First-principles data

ordered Na$_{0.5}$Li$_{0.5}$Ta$_{0.5}$Nb$_{0.5}$O$_{3}$ (R3) / WC (remark: doubtful: it includes the strain energy of another functional's geometry) / energy of mixing ΔE$_{mix}$ (reference states: Li$_{2}$TaNbO$_{6}$ and Na$_{2}$TaNbO$_{6}$, both in space group R3) 18.11 meV atom⁻¹